First-principles data

Compound  Space group  Case  Theory  Remark  Result
gallium antimonide  -  antimony-site vacancy paired with beryllium at the gallium position, charge 0, Cs symmetry, local vibrational mode: the highest of 3  PBEsol at r2SCAN's lattice  -  harmonic vibrational frequency (64-site supercell, single k-point) 512 cm⁻¹
hydroxylated (001) face of monoclinic-phase ZrO2 with bridge-bonded OH at an areal density of 7.5 nm⁻²  -  band of the bend of OH bonded to two Zr (the 2nd highest in wavenumber of 4 such; 4 modes per cell), in-plane cell area of 1.1 nm²  r2SCAN+rVV10  such values missed their lab check in r2SCAN+rVV10  intensity-weighted average harmonic wavenumber 697 cm⁻¹; harmonic frequency ω of the deuterated analog (D for H) 521 cm⁻¹
zinc oxide  -  zinc-site vacancy paired with sulfur at the oxygen position, charge -2, Cs symmetry, local vibrational mode: the 4th highest of 4 found about its light atoms, in a phonon gap  r²SCAN  its lab check passed, but had no case like this  ν_harm 306 cm⁻¹; harmonic vibrational wavenumber after ³²S → ³⁴S isotopic substitution at the S atom of the defect 304 cm⁻¹
clean Ru(0001)  -  band of the C-C stretch of CH bonded to two C and Ru (mixed with the bend of CH bonded to two C and Ru; the highest in wavenumber of 3 such; 2 modes per cell) at the reacting site before the step C5H5* → C5H4* + H* (earlier: Cp is adsorbed alone), in-plane cell area of 1.0 nm²  rev-vdW-DF2  such values missed their lab check in r2SCAN+rVV10  intensity-weighted average harmonic wavenumber 1273 cm⁻¹
hydroxylated monoclinic HfO2(-111), with 2.3 terminal OH and 2.3 bridging OH per nm²  -  band of the torsion of OH bonded to Hf (mixed with the Hf-O stretch of OH bonded to Hf; one mode per cell) at the reacting site before the step O-H* + GaEt3 → O-GaEt2* + C2H6, 1.3 nm² cell  PBEsol  such values missed their lab check in r2SCAN+rVV10  ν̃_harm 537 cm⁻¹
otherwise H-covered Si(110)  -  band of the umbrella of CH3 bonded to Si (one mode per cell) at the reacting site after the step Ga(CH3)3(g) → Ga(CH3)2* + CH3* (at two bonded surface atoms (bare Si and bare Si)), 1.3 nm² cell  r2SCAN+rVV10  the product may have lower forms  ν̃_harm 1244 cm⁻¹; harmonic frequency ω of the deuterated analog (D for H) 970 cm⁻¹
α-cristobalite SiO2(101) surface with 4.9 single silanol groups per nm²  -  band of the Si-O stretch of OH bonded to Si (mixed with the motion of the slab's own bonds; 2 modes per cell) at the reacting site before the step O-HfCl3* + iPrOH → O-HfCl2(OiPr)* + HCl (earlier: HfCl4 binds at O-H and loses Cl as HCl), in-plane cell area of 1.6 nm²  rev-vdW-DF2  such values missed their lab check in r2SCAN+rVV10  intensity-weighted average harmonic wavenumber 957 cm⁻¹
OH-terminated amorphous InGaZnO4 (6.9 OH nm⁻²)  -  band of the Ga-O stretch of OH bonded to Ga (the higher in wavenumber of 2 such; one mode per cell) at the reacting site before the step O-H* + SiMe3(NMe2) → O-SiMe3* + HNMe2, in-plane cell area of 1.2 nm²  PBEsol  such values missed their lab check in r2SCAN+rVV10; one small patch, and a learned potential made the glass  ν̃_harm 669 cm⁻¹
clean Cu(110)  -  band of the Mo-O stretch of O bonded to Cu and Mo (one mode per cell) at the reacting site after the step MoO2Cl2 → MoO2Cl* + Cl*, in-plane cell area of 1.1 nm²  r2SCAN+rVV10  such values missed their lab check in r2SCAN+rVV10; the product may have lower forms  ν̃_harm 860 cm⁻¹
gallium nitride  -  beryllium at an interstitial site paired with cadmium at the gallium position, charge +1, C1 but nearly Cs symmetry, local vibrational mode: the 7th highest of 7, in a phonon gap  r²SCAN  its lab check passed, but had no case like this  ν_harm 451 cm⁻¹; harmonic wavenumber after ¹⁴N → ¹⁵N isotope substitution at an N site 1.60 Å from the defect Be atom 445 cm⁻¹
Si0.5Ge0.5(100) surface with OH on the dimer Si and H on the dimer Ge, in a zigzag pattern along each row  -  gain peak (mostly the antisymmetric C-H stretch of CH3 bonded to N; the lower in wavenumber of 2 such) in the infrared difference spectrum (after less before, reacting groups only, field normal to the surface, 20 cm-1 line width) of the step O-H* + Hf(NMe2)4 → O-Hf(NMe2)3* + HNMe2, in-plane cell area of 1.2 nm²  r2SCAN+rVV10  one random arrangement of the alloy; the product may have lower forms  ν̃_harm 2969 cm⁻¹
hafnon (hafnium silicate)  -  hafnium-site vacancy paired with fluorine at the oxygen position, charge -1, C1 symmetry, local vibrational mode: the 2nd highest of 3 found about its light atoms, mainly a stretch of Si-O, in a phonon gap  PBEsol at r2SCAN's lattice  its lab check passed, but had no case like this  ν_harm 751 cm⁻¹
β-Si3N4(0001) covered with NH2 (6.0 nm⁻²) and NH (6.0 nm⁻²)  -  band of the Si-N stretch of NH2 bonded to Si (mixed with the motion of the slab's own bonds; rock of NH2 bonded to Si; 8 modes per cell) at the reacting site after the step N-H* + MoCl5 → N-MoCl4* + HCl, in-plane cell area of 1.5 nm²  rev-vdW-DF2  such values missed their lab check in r2SCAN+rVV10; other bonds also changed, which the equation doesn't show; the product may have lower forms  intensity-weighted average harmonic wavenumber 859 cm⁻¹
rutile tin dioxide  P42/mnm  hydrogen at an interstitial site paired with gallium at the tin position, charge 0, Cs symmetry, local vibrational mode: the 2nd highest of 4, a bend or wag of H across its bond to O  RPBE at r2SCAN's lattice  -  ν_harm 1077 cm⁻¹
zircon-type ZrSiO4  -  phosphorus at the silicon position paired with nitrogen at the oxygen position, charge +1, Cs symmetry, local vibrational mode: the only one  PBEsol at r2SCAN's lattice  its lab check passed, but had no case like this; may lie within the host's longitudinal optical band  ν_harm 1089 cm⁻¹
germanium  -  substitutional tin impurity paired with a substitutional nitrogen impurity, at the measured lattice, charge -1, Cs symmetry, local vibrational mode: the highest of 2  HSE06  the structure may be metastable in r2SCAN  harmonic vibrational frequency (64-site supercell, single k-point) 649 cm⁻¹
gallium arsenide  -  arsenic-site vacancy paired with beryllium at the gallium position, charge +2, C3v symmetry, local vibrational mode: the 2nd highest of 2  PBEsol at r2SCAN's lattice  -  harmonic vibrational frequency (64-site supercell, single k-point) 302 cm⁻¹
hexagonal lanthanum oxide  -  lanthanum-site vacancy paired with aluminum at the lanthanum position, charge -3, C1 but nearly Cs symmetry, local vibrational mode: the highest of 4  RPBE at r2SCAN's lattice  its lab check passed, but had no case like this  ν_harm 674 cm⁻¹
bare AlN(10-10)  -  band of the antisymmetric Al-N stretch of N bonded to three Al and Hf (the 2nd highest in wavenumber of 3 such; one mode per cell) at the reacting site after the step Hf(NMe2)4 → Hf(NMe2)3* + NMe2*, 0.9 nm² cell  rev-vdW-DF2  the product may have lower forms  ν̃_harm 701 cm⁻¹
clean Au(111)  -  gain peak (mostly the umbrella of CH3 bonded to Si) in the infrared difference spectrum (after less before, reacting groups only, field normal to the surface, 20 cm-1 line width) of the step SiMe3(NMe2) → SiMe3* + NMe2*, in-plane cell area of 1.2 nm²  r2SCAN+rVV10  such values missed their lab check in r2SCAN+rVV10; the real surface's full reconstruction is left out; the product may have lower forms  ν̃_harm 1254 cm⁻¹
indium phosphide  -  phosphorus antisite on the indium site paired with beryllium at the indium position, charge +1, Cs symmetry, local vibrational mode: the 10th highest of 14 found about its light atoms, in a phonon gap  r²SCAN  its lab check passed, but had no case like this; further local modes may be missing; the cell may be too small  ν_harm 244 cm⁻¹
α-alumina  R-3c  yttrium at the aluminum position paired with carbon at the aluminum position, charge +2, C1 symmetry, local vibrational mode: the 3rd highest of 3, mostly of atoms other than the defect's C  HSE06 at r2SCAN's lattice  its lab check passed, but had no case like this  ν_harm 1090 cm⁻¹
bixbyite In2O3  Ia-3  C on O's site next to Ti on In's site, charge +1, C1 symmetry, local vibrational mode: the 2nd highest of 2  RPBE at r2SCAN's lattice  its lab check passed, but had no case like this  ν_harm 681 cm⁻¹
4H-silicon carbide  -  nitrogen at the carbon position paired with a carbon antisite on the silicon site, 4H polytype, charge 0, Cs symmetry, local vibrational mode: the highest of 3, mostly of atoms other than the defect's C and N, in a phonon gap  RPBE at r2SCAN's lattice  its lab check passed, but had no case like this  ν_harm 707 cm⁻¹
cubic Y2O3  Ia-3  F on O's site next to interstitial H, charge 0, C1 symmetry, local vibrational mode: the 3rd highest of 3  RPBE at r2SCAN's lattice  -  harmonic vibrational frequency (80-site supercell, single k-point) 947 cm⁻¹
clean Al(111)  -  band of the Al-O stretch of O bonded to Al and Mo (mixed with the Mo-O stretch of O bonded to Al and Mo; the lower in wavenumber of 2 such; one mode per cell) at the reacting site after the step MoO2Cl2 → MoO2Cl* + Cl*, in-plane cell area of 1.1 nm²  r2SCAN+rVV10  such values missed their lab check in r2SCAN+rVV10; the product may have lower forms  ν̃_harm 572 cm⁻¹
zinc-blende ZnS(110) with 1 ML of H2S (one per surface Zn), one-third dissociated into SH and H  -  loss peak (mostly the S-H stretch of weakly hydrogen-bonded SH2 bonded to Zn) in the infrared difference spectrum (after less before, reacting groups only, field normal to the surface, 20 cm-1 line width) of the step S-H* + HfCl4 → S-HfCl3* + HCl, in-plane cell area of 1.2 nm²  r2SCAN+rVV10  the product may have lower forms  ν̃_harm 2340 cm⁻¹
bare Mo(110)  -  band of the antisymmetric Mo-N stretch of NH bonded to three Mo (the lower in wavenumber of 2 such; one mode per cell) at the reacting site after the step NH2* → NH* + H* (earlier: NH2 is adsorbed alone), 1.1 nm² cell  r2SCAN+rVV10  such values missed their lab check in r2SCAN+rVV10; the product may have lower forms  ν̃_harm 314 cm⁻¹; harmonic frequency ω of the deuterated analog (D for H) 302 cm⁻¹